Simulation summary

Crystal & Space group & Theory & Bulk modulus B$_{0}$ [GPa] \\
\hline
AgCuAl2O4 & P-6m2 & LDA+U & 188 \\
SrCa3Cl8 & Pm-3m & PET-OMat-S (machine-learned potential) & 37 \\
As2 S1 Se2 & C2/m & HSE06+D3(BJ) & 34 \\
calcium rhodium aluminum silicide (CaRhAl$_{4}$Si$_{2}$) & P4/mmm & PBEsol & 97 \\